First-principles data

formula  symmetry  system  theory  remark  result
TS2 for Ge–Si bond cleavage in Ge(OH)3-SiH3 (SiGe cluster model) by aqueous NH2O⁻  -  3 further explicit waters, etchant at 1 mol/L, associative path; at this point: Ge-Si breaks  B3LYP-D4/C-PCM  -  Ge-Si distance (bond to the leaving group) 3.452 Å; magnitude of the imaginary frequency 98 cm-1
the reaction Ni(tmeda)Cl2* → NiCl2* + tmeda* on Ni/Si-terminated NiSi(111) precovered with 2.6 Si per nm²  -  1.54 nm² cell, tmeda: tetramethylethylenediamine  optB88-vdW//rev-vdW-DF2  the same calculation in rev-vdW-DF2 missed its lab check on clean surfaces' barriers; the saddle has no imaginary mode on a rigid slab; the surface itself rearranges; DFT didn't follow the whole path; further bonds break past the saddle  energy of the transition state relative to the gas-phase reactant -1.40 eV
NbN  No. 187  Ni atom occupying a Nb lattice site, element-rich limits at μ_i = μ_i(pure element) or where a vacancy formation energy reaches zero, other compounds neglected  PBEsol on r2SCAN geometries  not checked against measurements  solution energy (Nb-rich, Ni from bulk Ni) 3.46 eV; solution energy (N-rich, Ni from bulk Ni) 0.80 eV
WCl5 adsorbed on Si0.5Ge0.5(100)-(2×1), with one Cl on each dimer atom  -  coverage 0.82 per nm², intact  HSE06-D3//r2SCAN+rVV10  not checked against measurements; one random arrangement of the alloy  adsorption energy (negative if bound) -0.54 eV
the aqueous cleavage of the Si-N bond of Si(NHSiH3)2(NH2)-NH2 (a cluster model of silicon nitride) by HF with H3PO4  -  3 further explicit waters, etchant at 1 mol/L, its parts already together, associative path  ωB97M-V/SMD//B3LYP-D4  this method missed its lab check  electronic energy of the reactant complex relative to the separated reactants -81.6 kJ/mol; electronic energy of the first transition state relative to the separated reactants (Si-F forms) -81.1 kJ/mol; electronic energy of the intermediate relative to the separated reactants (adduct) -167.6 kJ/mol; electronic energy of the second transition state relative to the separated reactants (Si-N breaks) -109.8 kJ/mol; electronic energy of the product complex relative to the separated reactants -161.8 kJ/mol
2H-WSe2  -  O atom occupying a Se lattice site complexed with a Se vacancy, 2H polytype, at the measured lattice, charge 0, C3v symmetry, local vibrational mode: the 2nd highest of 2, 2-fold degenerate  r2SCAN meta-GGA  -  share of the mode's kinetic energy (on the defect's O) 0.95
ordered Hf0.5Zr0.5O2  No. 7  C atom occupying an O lattice site complexed with a Ga atom occupying a Hf lattice site, polar orthorhombic phase, Hf and Zr in alternate (001) planes, charge +3, at a 3-fold site of O, C1 symmetry, atom: the defect's C, with 3 O, 1 Ga, 1 Hf and 1 Zr as neighbours  r2SCAN meta-GGA  the structure may be metastable in r2SCAN  single-atom (Einstein) wavenumber (stiffest axis, with all other atoms held) 1037 cm-1; single-atom (Einstein) wavenumber (middle axis, with all other atoms held) 811 cm-1; single-atom (Einstein) wavenumber (softest axis, with all other atoms held) 759 cm-1
the second transition state in the aqueous cleavage of the Si-Si bond of Si(SiH3)(OH)2-SiH3 (a cluster model of silicon) by HF2⁻  -  1 further explicit water, etchant at 1 mol/L, associative path; at this point: Si-Si breaks  B3LYP-D4/C-PCM  -  Si-Si distance (bond to the leaving group) 3.310 Å; magnitude of the imaginary frequency 61 cm-1
N_O near the SiO2/Si3N4 interface  -  d = 5.2 Å from interface 2 into a-SiO2, local coordination 2 × Si  HSE06 hybrid DFT  one site in one model; shallow levels aren't counted  stable charge with the Fermi level at the VBM of amorphous Si3N4 0.00 e; stable charge with the Fermi level at the CBM of amorphous Si3N4 -1 e
a free-standing (111) film of 6 cation layers cut from monoclinic (P21/c) HfO2  -  bare, doped with 2 La for Hf and 1 O vacancy per 49 Å² cell, dopants in the outermost cation layer  one-shot HSE06 on r2SCAN+rVV10 orbitals and geometries  not checked against measurements; the k-mesh can miss a band edge  ionisation energy (face near the dopants) 7.12 eV; ionisation energy (far face) 7.75 eV; electron affinity (face near the dopants) 1.54 eV; electron affinity (far face) 2.17 eV; computed band gap (counting any surface states) 5.6 eV
Pt on Si's site near the interface of SiO2 on Si(001) (model 3)  -  z = 3.4 Å into Si, with z = 0 at interface 1  HSE06 hybrid DFT  one site in one model  transition level above valence band of Si (0/-1) 0.85 eV
ZnInGaO4  No. 160  Ir atom occupying a Zn lattice site  DD-RSH-CAM  -  zero phonon line (hole capture at charge +2) 2.25 eV; relaxation energy (hole capture at charge +2) 1.31 eV; mean phonon energy (hole capture at charge +2) 68 meV; lower bound on the Huang Rhys factor (hole capture at charge +2) 19.1; classical barrier to nonradiative capture (hole capture at charge +2) 0.17 eV; emission peak if radiative (hole capture at charge +2) 0.94 eV